- MgZnO2 in P3m1, neutral Mg monovacancy (site 3 of 3), 36 atoms per supercell: DFT-LDA (remark: doubtful: the moment doesn't fit the electron count, so bands are partly filled on this k-mesh) net spin moment of the cell 1.813 μB, largest spin moment on one atom 0.287 μB
- WMo3Te8 in P-6m2, neutral Te vacancy (site 1 of 4), 36-atom cell: vdW-DF-cx net spin moment of the cell 2 μB, largest spin moment on one atom 0.597 μB
- alpha-Al2O3 in R-3c, Zr substituting for Al, 1 in 16: DFT (PBE) net spin moment of the cell 1 μB, largest spin moment on one atom 0.560 μB
- LiH2N in P42/ncm, Mn substituting for Li, 6.25% Mn: PBE+D3(BJ) net spin moment of the cell 4.076 μB, largest spin moment on one atom 3.500 μB
- InGa2PAs2 in P3m1, Si-on-Ga substitution (next to 1 As and 3 P), doped with 12.5% silicon: HSEsol (remark: doubtful) net spin moment of the cell 0.000 μB, largest spin moment on one atom 0.000 μB
- Li2BiAsO6 in R3, Sn-on-As substitution, substitution level 1/4: DFT (PBE) net spin moment of the cell 1 μB, largest spin moment on one atom 0.100 μB
- W3S4Se2 in Cm, neutral antisite W on the Se sublattice (site 2 of 2), 27 atoms per supercell: r2SCAN meta-GGA net spin moment of the cell 2 μB, largest spin moment on one atom 1.707 μB
- GST-124, Ga-on-Ge substitution in a sheet, substitution level 1/4: DFT (PBEsol) (remark: doubtful) net spin moment of the cell 0.190 μB, largest spin moment on one atom 0.028 μB
- InGaSe2 in P-3m1, Zn-on-Ga substitution, -1.2% biaxial strain in the (0001) plane, 1/8 doping: LDA+U (remark: doubtful) net spin moment of the cell 0.001 μB, largest spin moment on one atom 0.000 μB
- caesium aluminate in Fd-3m, N-on-O substitution, substitution level 1/16: AM05 net spin moment of the cell 1 μB, largest spin moment on one atom 0.498 μB
- HfZrTi2O8 in Imm2, Al-on-Ti substitution (site 2 of 2), doped with 25% aluminum: HSE06 hybrid DFT (remark: doubtful) net spin moment of the cell 0.999 μB
- zinc-blende GaN in F-43m, C substituting for N, 1 in 16: r2SCAN meta-GGA (remark: doubtful) net spin moment of the cell 0.343 μB, largest spin moment on one atom 0.066 μB
- B2NP in P3m1, neutral P monovacancy, 36 atoms per supercell: DFT (PBEsol) net spin moment of the cell 1 μB, largest spin moment on one atom 0.135 μB
- alpha-magnesium dichloride, Se-on-Cl substitution, +2% equibiaxial strain parallel to (0001), Se doping level 6.25%: PBE+D3(BJ) net spin moment of the cell 1.003 μB, largest spin moment on one atom 0.474 μB
- Ga4Te2SeS in P3m1, Zn-on-Ga substitution (site 1 of 4), substitution level 1/16: PBE+D3(BJ) (remark: doubtful: the moment doesn't fit the electron count, so bands are partly filled on this k-mesh) net spin moment of the cell 0.554 μB, largest spin moment on one atom 0.028 μB
- GeC3O8 in C2, N-on-O substitution (site 4 of 4), doped with 12.5% nitrogen: DFT (PBE) net spin moment of the cell 1 μB, largest spin moment on one atom 0.569 μB